Computed values

Q: What does DFT (LDA) give for monoclinic GaIn3P3Sb [#6] (under uniaxial strain of -1% in the [010] direction)?
A: The calculated bandgap is 0.0 eV.

Task: estimate the SCAN result for hexagonal Fe3GeS4O [#187].
Answer: calculated bandgap 0.0 eV

Task: estimate the PBE0@PBE result for tetragonal AlIn2P3 [#119].
Answer: calculated bandgap 2.8 eV

Q: What does TASK give for hexagonal WSeTe [#186] (under uniaxial strain of +1% in the [11-20] direction)?
A: The calculated bandgap is 1.0 eV.